Calculated properties

HSE06 run on BiInMgO₆Zn (No. 146) finished: electron Fermi-surface complexity factor calculated with the HSE06 hybrid functional = 1, smallest principal electron effective mass (HSE06) = 0.28 m₀, largest principal electron effective mass (HSE06) = 0.29 m₀, assured Fermi surface complexity factor for electrons from HSE06 = 1, assured conduction-band density of states effective mass at the HSE06 level = 0.27 m₀, HSE06 minimum same-k energy spacing from the lowest conduction band to the next near the conduction band minimum (up to 5 eV) = 3.95 eV
r2SCAN+rVV10 run on TiN(001)–zircon-type HfSiO₄(100) interface (remark: this method failed a lab check: a work of adhesion's change between two substrates) finished: work of interfacial separation per unit area = 0.720 J m-2, min(W_sep, 2γ_metal) = 0.724 J m-2, contact angle (CA) = 126 degrees
r2SCAN+rVV10 run on F-43m CuBr(110)/Fddd Sc₂Se₃(001) interface finished: interface separation energy = 0.808 J m-2, shortest distance across the interface = 2.30 Å, interface dipole (ID) = 0.0753 eV
r2SCAN run on AlNiSc (No. 63) finished: volume per atom = 15.3 Å³/atom
r2SCAN run on tetragonal MgO₄Ti₂ finished: net spin moment = 0.00 μB per atom
r2SCAN+rVV10 run on Cmcm Sr2Ta2O7(010) on C2/c ZrMo2O8(001) finished: interface separation energy = 1.00 J m-2, shortest distance across the interface = 2.13 Å, interface dipole (ID) = -0.889 eV
r2SCAN+rVV10 run on R3m InSe(0001)/P-3m1 CaMg₂As₂(0001) interface finished: interface separation energy = 0.327 J m-2, shortest distance across the interface = 2.84 Å, interface dipole (ID) = 0.199 eV
r2SCAN+rVV10 with HSE06 band edges run on R-3 ZnSnF₆(01-12)/R-3c InF₃(01-12) junction finished: valence band lineup (ZnSnF₆ measured from InF₃) = 0.669 eV, conduction band lineup (ZnSnF₆ measured from InF₃) = 0.557 eV
r2SCAN+rVV10 run on P6₃/mmc Mg(10-10)/I4/mcm Cr₅B₃(112) interface finished: interface separation energy = 2.90 J m-2, shortest distance across the interface = 2.38 Å, work function of Mg minus that of Cr₅B₃ = -1.30 eV
r2SCAN run on Sc3MgN (Pm-3m), (210) surface finished: E_vac − E_F = 3.01 eV
HSE06 + SOC run on Ge–GeSn (Sn content 9.375%) heterointerface on a (001) Si₀.₂₅Ge₀.₇₅ substrate finished: conduction band lineup (Ge₀.₉₀₆₂₅Sn₀.₀₉₃₇₅ measured from Ge) = -0.0749 eV, valence band lineup (Ge measured from Ge₀.₉₀₆₂₅Sn₀.₀₉₃₇₅) = -0.200 eV, computed band gap E_g of Ge = 0.704 eV, computed band gap E_g of Ge₀.₉₀₆₂₅Sn₀.₀₉₃₇₅ = 0.428 eV
r2SCAN+rVV10 run on F-43m GaN(100)/P-4m2 HgCdTe₂(001) [zincblende (100)] interface finished: interface separation energy = 1.81 J m-2, shortest distance across the interface = 2.10 Å, interface dipole (ID) = 2.44 eV
r2SCAN+rVV10 with HSE06 band edges run on Pm-3m NiAl(111)/R-3 La₄Ti₃O₁₂(01-12) stack (remark: this method failed a lab check: a barrier's change between two metals on one substrate) finished: Schottky barrier to the conduction band = 0.475 eV, Schottky barrier to the valence band = 4.02 eV
r2SCAN+rVV10 with HSE06 band edges run on I4/mmm BaO2(001) on Pnma CaZrO3(100) finished: valence band lineup (BaO₂ measured from CaZrO₃) = 0.0534 eV, conduction band lineup (BaO₂ measured from CaZrO₃) = -1.72 eV
r2SCAN+rVV10 with HSE06 band edges run on P6₃mc AlN(0001)A/P6₃mc ZnO(0001)B junction, coincidence cell 4 finished: valence band lineup (AlN measured from ZnO) = 0.0595 eV, conduction band lineup (AlN measured from ZnO) = 3.18 eV [lab value: the interface of AlN with ZnO: valence band offset 0.4 eV (in size, film, ZnO grown by plasma-enhanced MBE, XPS), conduction band offset 3.3 eV (AlN's edge is the higher, film, ZnO grown by plasma-enhanced MBE, XPS)]
r2SCAN+rVV10 with HSE06 band edges run on P4₁2₁2 SiO₂(101)/Fm-3m HfO₂(111) junction, coincidence cell 2 finished: valence band lineup (SiO₂ measured from HfO₂) = -0.186 eV, conduction band lineup (SiO₂ measured from HfO₂) = 1.94 eV
r2SCAN run on Zn20O19 (Pm) finished: net spin moment = 0.00 μB per atom
a dielectric-dependent hybrid + SOC run on PbTiO₃–NaSbO₃ heterointerface on a (001) Ca₀.₅Pb₀.₅Zr₀.₅Ge₀.₅O₃ substrate finished: valence band lineup (PbTiO₃ measured from NaSbO₃) = 1.82 eV, computed band gap E_g of PbTiO₃ = 2.46 eV, computed band gap E_g of NaSbO₃ = 3.12 eV
r2SCAN+rVV10 run on Im-3m Cr(110)/P6₃/mmc AuSn(10-11) interface finished: interface separation energy = 2.87 J m-2, shortest distance across the interface = 2.66 Å, work function of Cr minus that of AuSn = 0.539 eV
r2SCAN+rVV10 run on Fm-3m MgO(100)/Fm-3m ScN(100) interface finished: interface separation energy = 0.523 J m-2, shortest distance across the interface = 2.45 Å, interface dipole (ID) = -0.359 eV
r2SCAN run on C₃NTi₄ (No. 166) finished: net spin moment = 0.00 μB per atom
r2SCAN+rVV10 with HSE06 band edges run on Pm-3m YB₆(110)/Fm-3m LiF(100) stack (remark: this method failed a lab check: a barrier's change between two metals on one substrate) finished: Schottky barrier to the conduction band = 5.23 eV, Schottky barrier to the valence band = 6.62 eV
r2SCAN+rVV10 with HSE06 band edges run on Pnma Li₃PO₄(101)/F-43m InP(100) junction finished: valence band lineup (Li₃PO₄ measured from InP) = -3.61 eV, conduction band lineup (Li₃PO₄ measured from InP) = 2.98 eV
r2SCAN+rVV10 run on P-3m1 SnS2(0001) on F-43m BN(110) finished: interface separation energy = 0.281 J m-2, shortest distance across the interface = 3.33 Å, interface dipole (ID) = 0.0469 eV